Computed values

[r²SCAN] orthorhombic TiSi2 (Fddd, orthorhombic), freestanding 2.34 nm (001) film, a < b < c, 11 atomic layers thick, T = 300 K, transport along [100] (remark: not checked against measurements): ballistic conductance per unit width for a Fermi level shift of -0.2 eV = 17.5 G₀/nm, ballistic conductance per unit width for a Fermi level shift of -0.1 eV = 16.1 G₀/nm, ballistic conductance per unit width for a Fermi level shift of +0.1 eV = 15.6 G₀/nm, ballistic conductance per unit width for a Fermi level shift of +0.2 eV = 17.2 G₀/nm
[r²SCAN] cubic RuAl (Pm-3m, cubic), freestanding 1.12 nm (111) film, 13 atomic layers, Al-terminated on both sides, ordered H adlayer of 6.5 atoms/nm² on the top surface, T = 300 K, transport along [1-21] (remark: not checked against measurements): ballistic conductance per unit width = 12.0 G₀/nm, area-normalized ballistic conductance = 0.831 ×10¹⁵ S/m², ballistic conductance per unit area normalised by its bulk value = 0.607, conductivity relative to bulk at the same constant relaxation time = 0.331, ballistic conductance normalised by that of the bare film for the same transport direction = 1.14